DFT-LDA predicts that antipolar orthorhombic Pbca ZrO<sub>2</sub> (film constrained in plane to the (111) net of the polar phase, biaxially strained by +3%, in its own energetically favored orientation) (remark: not checked against measurements) has a shortest pseudocubic lattice parameter of 5.063 Å, an intermediate pseudocubic lattice constant of 5.086 Å and a longest pseudocubic lattice constant of 5.273 Å.
HSE06 hybrid DFT gives oxygen vacancy in amorphous In–Ga–Zn–O (In:Ga:Zn = 2:1:3) (avg. over sites) (remark: a learned potential made the glass; probably too shallow; leaves out levels buried in the valence band, so may be too shallow; some of its traps are shallow in r2SCAN, and may ionise in a larger cell) an occupied defect-state KS energy minus CBM energy, charge 0 of -1.04 eV.